First-principles data

- InGeTe₂ (R-3m, No. 166), biaxially strained by +1.5% in the (0001) plane: PET-OMAD-S (machine-learned potential) (remark: without LO-TO splitting) top zone-centre optical mode 145 1/cm
- BeGa₂SiN₄ (I-42m, No. 121): r²SCAN (remark: without LO-TO splitting) top zone-centre optical mode 805 1/cm